DFT results

bare Ir(111), surface Ir atom (bonded to 9 Ir, and to N of the adsorbate; 0.1 Å above the adsorbate-free surface's top heavy atom) beside reacted SiH2(NHtBu)2 (split into C8H20N2Si (on Ir) and 2 × H (on Ir)), coverage 0.63 per nm²
functional: PBEsol ΔSCF on r²SCAN+rVV10 geometries
remark: its lab check passed, but had no case like this; other products may be lower
BE(Ir 4f7/2) relative to the Fermi edge with single-line experimental calibration: 60.63 eV
Ir 4f7/2 CLS relative to the substrate component: -0.18 eV